Computed values

| Crystal | Symmetry | System | Theory | Bond length N-Ga (the shortest at the defect) [Å] |
|---|---|---|---|---|
| β-gallium oxide | No. 12 | oxygen-site nitrogen, charge -1, at a 4-fold site of O, Cs symmetry | HSE06 at r²SCAN's lattice | 1.850 |